RPA@r²SCAN gives the Zr-Ti-Pt-Pd compound ZrTiPt2Pd4 (P4/mmm) a mixing enthalpy with respect to P4/mmm ZrPtPd2 and P4/mmm TiPtPd2 of -7.252 meV atom⁻¹.